First-principles data

Crystal; Case; Functional; Remark; Harmonic frequency [cm^-1]; Harmonic vibrational frequency upon H-to-D isotopic substitution [cm^-1]
α-cristobalite SiO₂(101) with a single-silanol density of 4.9 nm⁻²; band of the O-H stretch of weakly hydrogen-bonded OH bonded to Si (one mode per cell) at the reacting site after the step O-Mo(NMe2)3* → O-MoH(NMe2)2* + MeN=CH2 (earlier: Mo(NMe2)4 binds at O-H and loses NMe2 as HNMe2), simulation cell of 1.6 nm²; r2SCAN+rVV10; "such values missed their lab check in r2SCAN+rVV10; the product may have lower forms"; 3269; 2385